Calculations on orthorhombic Cu2SnTe3 [Imm2] with DFT-PBEsol yield a mean density of states in a window of roughly ±0.2 eV centred on E_F of 0.152 states/eV per atom.

With DFT-PBEsol, we obtain for Pb at the In position in CrVO4-type InPO4 [Cmcm] (1-in-8 replacement) a total spin moment m_s of the cell of 0.926 μ_B and a maximum site-projected spin moment of 0.183 μ_B.